1. zinc-blende GeSi (F-43m), I on Ge's site: DD-RSH-CAM (remark: a charge may not be stable) zero-phonon energy for electron capture at a centre of charge +2 0.75 eV, reorganisation energy λ for electron capture by a centre of charge +2 0.03 eV, emission peak energy for radiative electron capture in charge state +2 0.72 eV, FWHM at 300 K of the luminescence from electron capture by a centre of charge +2 0.10 eV
2. triclinic ordered Hf$_{0.5}$Zr$_{0.5}$O$_2$ (P$\bar{1}$, no. 2), carbon-on-zirconium substitution (C$_\text{Zr}$), alloy with an ordered atomic arrangement: r²SCAN with HSE06 band edges (remark: a charge may not be stable) ZPL (h⁺ capture at q = -1) 4.32 eV, Franck-Condon shift d$_{FC}$ for capture of a hole by a center of charge -1 2.14 eV, average phonon energy for hole capture in charge state -1 93 meV, Huang–Rhys factor (lower bound) for hole capture in the -1 charge state 22.9, classical energy barrier for hole capture by multiphonon emission at charge -1 0.56 eV, full width at half maximum of the emission band at 300 K for hole capture at charge -1 1.08 eV
3. 2H-MoSe$_2$ (P6$_3$/mmc, no. 194), interstitial boron atom (B$_\text{i}$): r²SCAN+rVV10 with HSE06 band edges (remark: a lower state may be missing; a charge may not be stable) ZPL (h⁺ capture at q = -1) 0.78 eV, Franck-Condon shift d$_{FC}$ for capture of a hole by a center of charge -1 0.31 eV, average phonon energy for hole capture in charge state -1 46 meV, Huang–Rhys factor (lower bound) for hole capture in the -1 charge state 6.8, classical energy barrier for hole capture by multiphonon emission at charge -1 0.17 eV, full width at half maximum of the emission band at 300 K for hole capture at charge -1 0.33 eV
4. 4H-SiC, lanthanum-on-carbon substitution (La$_\text{C}$), substitutional site 2b, coordination number 4 with Si ligands, mean bond length at the site 1.88 Å: r²SCAN with HSE06 band edges (remark: this method missed its lab check on levels) ZPL (h⁺ capture at q = -1) 2.34 eV, Franck-Condon shift d$_{FC}$ for capture of a hole by a center of charge -1 0.21 eV, average phonon energy for hole capture in charge state -1 81 meV, Huang–Rhys factor (lower bound) for hole capture in the -1 charge state 2.6, classical energy barrier for hole capture by multiphonon emission at charge -1 5.33 eV, full width at half maximum of the emission band at 300 K for hole capture at charge -1 0.32 eV
5. monoclinic As2Se3 (P21/c), Si on As's site, on the 4e site with 3 Se neighbours at a mean 2.42 Å: r²SCAN+rVV10 with HSE06 band edges (remark: a charge may not be stable; this method missed its lab check on levels) ZPL (h⁺ capture at q = -1) 1.20 eV, Franck-Condon shift d$_{FC}$ for capture of a hole by a center of charge -1 0.47 eV, average phonon energy for hole capture in charge state -1 25 meV, Huang–Rhys factor (lower bound) for hole capture in the -1 charge state 18.9, classical energy barrier for hole capture by multiphonon emission at charge -1 0.28 eV, full width at half maximum of the emission band at 300 K for hole capture at charge -1 0.38 eV
6. rutile MgF$_2$ (P4$_2$/mnm, no. 136), interstitial copper atom (Cu$_\text{i}$): HSE06 (remark: a lower state may be missing; this method missed its lab check on levels) zero-phonon energy for electron capture at a centre of charge +2 5.86 eV, reorganisation energy λ for electron capture by a centre of charge +2 2.27 eV, average phonon energy ⟨ħω⟩ for electron trapping at a defect of charge +2 62 meV, HR factor S, lower limit (e⁻ capture, charge state +2) 36.6, classical electron capture barrier ΔE$_b$ (initial charge +2) 1.42 eV, emission peak energy for radiative electron capture in charge state +2 3.59 eV
7. cubic Sc$_2$O$_3$ (Ia$\bar{3}$, no. 206), chlorine-on-oxygen substitution (Cl$_\text{O}$): r²SCAN with HSE06 band edges (remark: this method missed its lab check on levels) ZPL (h⁺ capture at q = 0) 4.88 eV, Franck-Condon shift d$_{FC}$ for capture of a hole by a center of charge 0 1.10 eV, average phonon energy for hole capture in charge state 0 60 meV, Huang–Rhys factor (lower bound) for hole capture in the 0 charge state 18.2, classical energy barrier for hole capture by multiphonon emission at charge 0 3.24 eV, full width at half maximum of the emission band at 300 K for hole capture at charge 0 0.67 eV
8. h-BN, interstitial silver atom (Ag$_\text{i}$): r²SCAN+rVV10 with HSE06 band edges (remark: a lower state may be missing) ZPL (h⁺ capture at q = 0) 4.01 eV, Franck-Condon shift d$_{FC}$ for capture of a hole by a center of charge 0 0.71 eV, average phonon energy for hole capture in charge state 0 90 meV, Huang–Rhys factor (lower bound) for hole capture in the 0 charge state 7.9, classical energy barrier for hole capture by multiphonon emission at charge 0 3.83 eV, full width at half maximum of the emission band at 300 K for hole capture at charge 0 0.62 eV
9. tetragonal PbTiO$_3$, interstitial phosphorus atom (P$_\text{i}$): r²SCAN with HSE06 band edges (remark: a lower state may be missing; an unsure finite-size correction; a charge may not be stable) zero-phonon energy for electron capture at a centre of charge +4 1.70 eV, reorganisation energy λ for electron capture by a centre of charge +4 0.88 eV, average phonon energy ⟨ħω⟩ for electron trapping at a defect of charge +4 73 meV, HR factor S, lower limit (e⁻ capture, charge state +4) 12.1, classical electron capture barrier ΔE$_b$ (initial charge +4) 0.19 eV, FWHM at 300 K of the luminescence from electron capture by a centre of charge +4 0.63 eV
10. 2H-MoS$_2$ (P6$_3$/mmc, no. 194), interstitial ruthenium atom (Ru$_\text{i}$): r²SCAN+rVV10 with HSE06 band edges (remark: a lower state may be missing) ZPL (h⁺ capture at q = -1) 0.82 eV, Franck-Condon shift d$_{FC}$ for capture of a hole by a center of charge -1 0.06 eV, full width at half maximum of the emission band at 300 K for hole capture at charge -1 0.13 eV
11. Cu2O (Pn-3m), Ta on Cu's site: HSE06 (remark: a charge may not be stable) ZPL (h⁺ capture at q = 0) 1.20 eV, Franck-Condon shift d$_{FC}$ for capture of a hole by a center of charge 0 1.08 eV, average phonon energy for hole capture in charge state 0 10 meV, Huang–Rhys factor (lower bound) for hole capture in the 0 charge state 106.0, classical energy barrier for hole capture by multiphonon emission at charge 0 0.00 eV
12. ZB InP, tungsten-on-indium substitution (W$_\text{In}$): DD-RSH-CAM ZPL (h⁺ capture at q = 0) 1.23 eV, Franck-Condon shift d$_{FC}$ for capture of a hole by a center of charge 0 0.12 eV, PL peak position for radiative hole capture by the 0 charge state 1.11 eV, full width at half maximum of the emission band at 300 K for hole capture at charge 0 0.19 eV
13. tungstenite (WS$_2$) (P6$_3$/mmc, no. 194), sodium-on-tungsten substitution (Na$_\text{W}$): HSE06 (remark: a less sure level) ZPL (h⁺ capture at q = -2) 0.98 eV, Franck-Condon shift d$_{FC}$ for capture of a hole by a center of charge -2 0.04 eV, PL peak position for radiative hole capture by the -2 charge state 0.94 eV, full width at half maximum of the emission band at 300 K for hole capture at charge -2 0.10 eV
14. alpha-Al2O3 (R-3c), Y on Al's site: DD-RSH-CAM (remark: the carriers may be the host's own) zero-phonon energy for electron capture at a centre of charge +1 8.29 eV, reorganisation energy λ for electron capture by a centre of charge +1 1.88 eV, average phonon energy ⟨ħω⟩ for electron trapping at a defect of charge +1 75 meV, HR factor S, lower limit (e⁻ capture, charge state +1) 25.1, classical electron capture barrier ΔE$_b$ (initial charge +1) 5.45 eV, emission peak energy for radiative electron capture in charge state +1 6.40 eV
15. cubic SrTiO3 (Pm-3m), W on Ti's site: DD-RSH-CAM (remark: a charge may not be stable) ZPL (h⁺ capture at q = +1) 3.86 eV, Franck-Condon shift d$_{FC}$ for capture of a hole by a center of charge +1 1.12 eV, average phonon energy for hole capture in charge state +1 92 meV, Huang–Rhys factor (lower bound) for hole capture in the +1 charge state 12.2, classical energy barrier for hole capture by multiphonon emission at charge +1 1.67 eV, PL peak position for radiative hole capture by the +1 charge state 2.74 eV
16. B-Nb2O5 (C2/c), Cr on Nb's site: DD-RSH-CAM (remark: this method missed its lab check on levels) zero-phonon energy for electron capture at a centre of charge -1 2.61 eV, reorganisation energy λ for electron capture by a centre of charge -1 1.87 eV, average phonon energy ⟨ħω⟩ for electron trapping at a defect of charge -1 47 meV, HR factor S, lower limit (e⁻ capture, charge state -1) 40.2, classical electron capture barrier ΔE$_b$ (initial charge -1) 0.07 eV
17. YAG (Y3Al5O12) (Ia-3d), Zn on Y's site: HSE06 (remark: a lower state may be missing; not checked against measurements) zero-phonon energy for electron capture at a centre of charge 0 5.16 eV, reorganisation energy λ for electron capture by a centre of charge 0 1.31 eV, average phonon energy ⟨ħω⟩ for electron trapping at a defect of charge 0 67 meV, classical electron capture barrier ΔE$_b$ (initial charge 0) 2.84 eV, emission peak energy for radiative electron capture in charge state 0 3.86 eV, FWHM at 300 K of the luminescence from electron capture by a centre of charge 0 0.75 eV
18. wurtzite AlN (P6$_3$mc, no. 186), titanium-on-aluminum substitution (Ti$_\text{Al}$): r²SCAN with HSE06 band edges (remark: this method missed its lab check on levels) ZPL (h⁺ capture at q = 0) 3.88 eV, Franck-Condon shift d$_{FC}$ for capture of a hole by a center of charge 0 0.80 eV, average phonon energy for hole capture in charge state 0 84 meV, Huang–Rhys factor (lower bound) for hole capture in the 0 charge state 9.5, classical energy barrier for hole capture by multiphonon emission at charge 0 2.96 eV, full width at half maximum of the emission band at 300 K for hole capture at charge 0 0.64 eV
19. wurtzite CdS, carbon-on-sulfur substitution (C$_\text{S}$): DD-RSH-CAM ZPL (h⁺ capture at q = -1) 1.68 eV, Franck-Condon shift d$_{FC}$ for capture of a hole by a center of charge -1 0.59 eV, average phonon energy for hole capture in charge state -1 24 meV, Huang–Rhys factor (lower bound) for hole capture in the -1 charge state 24.4, classical energy barrier for hole capture by multiphonon emission at charge -1 0.51 eV, PL peak position for radiative hole capture by the -1 charge state 1.10 eV
20. Si2ON2 (Cmc21), K on Si's site: DD-RSH-CAM zero-phonon energy for electron capture at a centre of charge -1 4.40 eV, reorganisation energy λ for electron capture by a centre of charge -1 1.22 eV, average phonon energy ⟨ħω⟩ for electron trapping at a defect of charge -1 93 meV, classical electron capture barrier ΔE$_b$ (initial charge -1) 2.07 eV, emission peak energy for radiative electron capture in charge state -1 3.18 eV, FWHM at 300 K of the luminescence from electron capture by a centre of charge -1 0.81 eV
21. ferroelectric LiNbO$_3$ (R3c, no. 161), interstitial magnesium atom (Mg$_\text{i}$): r²SCAN with HSE06 band edges + a polaron self-interaction correction (remark: a lower state may be missing; the guest may have taken a host atom's site) ZPL (h⁺ capture at q = +1) 4.41 eV, Franck-Condon shift d$_{FC}$ for capture of a hole by a center of charge +1 0.59 eV, average phonon energy for hole capture in charge state +1 81 meV, Huang–Rhys factor (lower bound) for hole capture in the +1 charge state 7.3, classical energy barrier for hole capture by multiphonon emission at charge +1 6.14 eV, full width at half maximum of the emission band at 300 K for hole capture at charge +1 0.54 eV
22. zinc-blende InAs (F-43m), Rh on In's site: DD-RSH-CAM (remark: a lower state may be missing; this method missed its lab check on levels) ZPL (h⁺ capture at q = 0) 0.33 eV
23. ferroelectric orthorhombic ZrO$_2$, gadolinium-on-zirconium substitution (Gd$_\text{Zr}$): r²SCAN with HSE06 band edges + a polaron self-interaction correction (remark: a charge may not be stable; this method missed its lab check on levels) zero-phonon energy for electron capture at a centre of charge 0 4.77 eV, reorganisation energy λ for electron capture by a centre of charge 0 1.08 eV, average phonon energy ⟨ħω⟩ for electron trapping at a defect of charge 0 55 meV, HR factor S, lower limit (e⁻ capture, charge state 0) 19.6, classical electron capture barrier ΔE$_b$ (initial charge 0) 3.16 eV, FWHM at 300 K of the luminescence from electron capture by a centre of charge 0 0.65 eV
24. wurtzite InN (P63mc), interstitial O: DD-RSH-CAM (remark: an unsure finite-size correction; a charge may not be stable; a lower state may be missing; this method missed its lab check on levels) zero-phonon energy for electron capture at a centre of charge +2 0.39 eV, reorganisation energy λ for electron capture by a centre of charge +2 0.94 eV, average phonon energy ⟨ħω⟩ for electron trapping at a defect of charge +2 111 meV, classical electron capture barrier ΔE$_b$ (initial charge +2) 0.08 eV
25. zinc-blende AlAs, sodium-on-aluminum substitution (Na$_\text{Al}$): DD-RSH-CAM zero-phonon energy for electron capture at a centre of charge -1 1.14 eV, reorganisation energy λ for electron capture by a centre of charge -1 0.27 eV, average phonon energy ⟨ħω⟩ for electron trapping at a defect of charge -1 33 meV, HR factor S, lower limit (e⁻ capture, charge state -1) 8.1, classical electron capture barrier ΔE$_b$ (initial charge -1) 0.71 eV, emission peak energy for radiative electron capture in charge state -1 0.88 eV
26. β-Si$_3$N$_4$, iron-on-silicon substitution (Fe$_\text{Si}$): DD-RSH-CAM (remark: this method missed its lab check on levels) ZPL (h⁺ capture at q = -2) 4.66 eV, Franck-Condon shift d$_{FC}$ for capture of a hole by a center of charge -2 0.70 eV, average phonon energy for hole capture in charge state -2 113 meV, Huang–Rhys factor (lower bound) for hole capture in the -2 charge state 6.2, classical energy barrier for hole capture by multiphonon emission at charge -2 5.57 eV, PL peak position for radiative hole capture by the -2 charge state 3.95 eV
27. zinc-blende GaAs, bismuth-on-gallium substitution (Bi$_\text{Ga}$): DD-RSH-CAM ZPL (h⁺ capture at q = 0) 0.83 eV
28. alpha-quartz GeO2 (P3121), interstitial Si: r²SCAN with HSE06 band edges (remark: a lower state may be missing; an unsure finite-size correction; a charge may not be stable; the guest may have taken a host atom's site) zero-phonon energy for electron capture at a centre of charge +3 3.82 eV, reorganisation energy λ for electron capture by a centre of charge +3 1.01 eV, FWHM at 300 K of the luminescence from electron capture by a centre of charge +3 0.63 eV
29. tetragonal HfO$_2$, scandium-on-hafnium substitution (Sc$_\text{Hf}$): r²SCAN with HSE06 band edges (remark: this method missed its lab check on levels) zero-phonon energy for electron capture at a centre of charge 0 5.51 eV, reorganisation energy λ for electron capture by a centre of charge 0 1.78 eV, average phonon energy ⟨ħω⟩ for electron trapping at a defect of charge 0 47 meV, HR factor S, lower limit (e⁻ capture, charge state 0) 38.1, classical electron capture barrier ΔE$_b$ (initial charge 0) 1.95 eV, FWHM at 300 K of the luminescence from electron capture by a centre of charge 0 0.80 eV
30. monoclinic ordered Sc$_{0.125}$Al$_{0.875}$N (Cm, no. 8), oxygen-on-nitrogen substitution (O$_\text{N}$), ordered alloy structure, 2a position with a local environment of 3 Al and 1 Sc, site–neighbour distances averaging 1.92 Å: DD-RSH-CAM (remark: a lower state may be missing; a charge may not be stable; this method missed its lab check on levels) ZPL (h⁺ capture at q = 0) 5.35 eV, Franck-Condon shift d$_{FC}$ for capture of a hole by a center of charge 0 1.25 eV, average phonon energy for hole capture in charge state 0 72 meV, Huang–Rhys factor (lower bound) for hole capture in the 0 charge state 17.4, classical energy barrier for hole capture by multiphonon emission at charge 0 3.34 eV, PL peak position for radiative hole capture by the 0 charge state 4.09 eV
31. rutile (TiO$_2$), bromine-on-oxygen substitution (Br$_\text{O}$): DD-RSH-CAM (remark: this method missed its lab check on levels) ZPL (h⁺ capture at q = 0) 3.47 eV, Franck-Condon shift d$_{FC}$ for capture of a hole by a center of charge 0 0.94 eV, average phonon energy for hole capture in charge state 0 84 meV, Huang–Rhys factor (lower bound) for hole capture in the 0 charge state 11.3, classical energy barrier for hole capture by multiphonon emission at charge 0 1.68 eV, PL peak position for radiative hole capture by the 0 charge state 2.52 eV
32. diamond cubic Si (Fd-3m), interstitial vanadium (V, which isn't a vacancy): HSE06 (remark: a lower state may be missing; this method missed its lab check on levels) zero-phonon energy for electron capture at a centre of charge +2 0.73 eV, reorganisation energy λ for electron capture by a centre of charge +2 0.02 eV, emission peak energy for radiative electron capture in charge state +2 0.71 eV, FWHM at 300 K of the luminescence from electron capture by a centre of charge +2 0.08 eV